{"formula": "monatomic Br adsorbate on a slab of Ru(0001) with H filling every fcc hollow", "case": "0.99 adsorbates per nm²", "xc": "r²SCAN+rVV10", "remark": "a bond of the surface opens", "net Bader charge on the adsorbate [e]": -0.33, "work function change on adsorption [eV]": -0.15, "magnitude of the adsorbate's Hirshfeld spin moment [μB]": 0.00}
{"formula": "W(CO)6 on an unpassivated Si(100) wafer surface, p(2×2) with buckled dimers", "case": "coverage 0.85 per nm², reacted: split into WC5O5 (on Si) and CO (on Si), 1 W-C bond opened", "xc": "RPBE-D3//r²SCAN+rVV10", "remark": "the same calculation in r2SCAN+rVV10 missed its lab check; other products may be lower", "reactive adsorption energy from the gas (negative if exothermic) [eV]": -1.36}
{"formula": "gaseous RhCp(NH3)", "case": "name: ammine(cyclopentadienyl)rhodium", "xc": "ωB97X-D3(BJ)", "Hirshfeld charge on the Rh atom [e]": 0.10, "Hirshfeld charge on the cyclopentadienyl ligand [e]": -0.31, "Hirshfeld charge on the ammine ligand [e]": 0.20, "Hirshfeld spin population on the Rh atom": 1.59, "Hirshfeld spin population on the cyclopentadienyl ligand": 0.36, "Hirshfeld spin population on the ammine ligand": 0.06}
{"formula": "CH2CHCH2* on Al/Ni-terminated NiAl(110)", "xc": "RPBE//rev-vdW-DF2", "remark": "the same calculation in rev-vdW-DF2 missed its lab check", "formation energy (against CH4(g) and H2(g)) [eV]": 3.93}
{"formula": "reaction Ir(C2H4)2Cp(g) + 2 Al(C2H5)3(g) → IrAl(s) + Al(C2H5)2Cp(g) + 5 C2H4(g) + C2H6(g) + H2(g)", "xc": "ωB97M-V with measured sublimation enthalpies and rev-vdW-DF2's formation energy of the solid", "remark": "this method missed its lab check", "reaction enthalpy at 298 K [eV]": -0.30}
{"formula": "HfO2/SiO2 on Si(001) (model 2)", "case": "Hf atom (bonded to 7 O at 2.02 to 2.79 Å; 4.2 Å into the amorphous HfO2 from the SiO2/HfO2 interface nearest the channel's upper face) in a stack", "xc": "PBEsol ΔSCF on HSE06 geometries", "remark": "atoms' shifts narrowly missed their lab check; one small model of the interface; a final state kept from drawing electrons into an empty level; the frozen core made Hf's shifts 21% too large in test molecules", "core-level Hf 4f binding-energy shift (relative to the mean line inside the amorphous HfO2) [eV]": 0.33, "initial-state part of the Hf 4f shift (relative to the mean line inside the amorphous HfO2) [eV]": 0.35, "final-state (screening) part of the Hf 4f shift (relative to the mean line inside the amorphous HfO2) [eV]": -0.02}
{"formula": "SiN:H (amorphous, H content 20 at.%, model Si44N62H26)", "case": "reaction Si-N + H2O → Si-OH + H-N of one molecule with one Si-N bond, one bond chosen as representative, 1.71 Å long, coordination 4 N at the attacked Si and 3 Si at the leaving N, angles to the bond at that N 111° and 131°", "xc": "transition-state theory on r²SCAN+rVV10", "remark": "not checked against measurements; the glass is a bond-switching model; other bonds change too; the attacked bond doesn't fully break; no tunnelling or back reaction", "log10 of the prefactor in s⁻¹ (including the zero-point term, 900 °C)": 12.6}
{"formula": "shorted metal-ferroelectric-metal structure of Pca2_1 Hf0.5Zr0.5O2(001) with Mo(110) as top and bottom electrodes", "case": "8 cation planes thick, ordered alloy, bcc Mo strained to fit the film, abrupt single-domain model, polarization counted from cubic fluorite, polarized from bottom to top, with one O vacancy between cation planes 1 and 2 from the bottom, on a site that is threefold in the bulk, one per 79 Å², neutral cell, planes counted from the interface that the polarization points away from", "xc": "r²SCAN+rVV10", "remark": "not checked against measurements", "out-of-plane polar cation-anion offset in cation plane 2 [Å]": 0.27, "out-of-plane polar cation-anion offset in cation plane 3 [Å]": 0.29, "out-of-plane polar cation-anion offset in cation plane 4 [Å]": 0.30, "out-of-plane polar cation-anion offset in cation plane 5 [Å]": 0.30, "out-of-plane polar cation-anion offset in cation plane 6 [Å]": 0.30, "out-of-plane polar cation-anion offset in cation plane 7 [Å]": 0.30}
{"formula": "ligand dissociation step Ru(cyclo[CCHCHCHCH])(ad) → cyclo[CCHCHCHCH](ad) + Ru(ad) on the Al-terminated (100) facet of RuAl", "xc": "RPBE//rev-vdW-DF2", "remark": "this method puts whole depositions too far uphill", "reaction energy (each species adsorbed separately) [eV]": 0.74}
{"formula": "gas-phase dissociative ionization e⁻ + Ga(CH2tBu)Cl2 → Ga(CH2tBu)Cl⁺ + Cl + 2 e⁻", "xc": "ωB97M-V//ωB97X-D3(BJ)", "remark": "not checked against measurements", "thermochemical threshold energy at 0 K [eV]": 10.92}
{"formula": "gas-phase reaction SiCl2(NHMe2) → SiCl2 + HNMe2", "xc": "a collision-limit estimate on ωB97M-V//PBE0-D3(BJ)", "remark": "not checked against measurements", "log10 of an upper bound on the high-pressure rate constant in s⁻¹ (200 °C)": 6.0, "log10 of an upper bound on the high-pressure rate constant in s⁻¹ (300 °C)": 8.2, "log10 of an upper bound on the high-pressure rate constant in s⁻¹ (400 °C)": 9.7}
{"formula": "titanium", "sg": "P6_3/mmc", "case": "tensile axis ∥ [0001], all other σ_ij = 0", "xc": "PBEsol", "remark": "in r2SCAN the structure is unstable, or nearly so, even before it's strained; sensitive to the electronic smearing", "true tensile stress (at 13.8% tensile strain) [GPa]": 13.4, "true tensile stress (at 15% tensile strain) [GPa]": 13.6, "true tensile stress (at 17.5% tensile strain) [GPa]": 14.6, "true tensile stress (at 20% tensile strain) [GPa]": 15.9, "true tensile stress (at 22.5% tensile strain) [GPa]": 17.6, "true tensile stress (at 25% tensile strain) [GPa]": 19.3}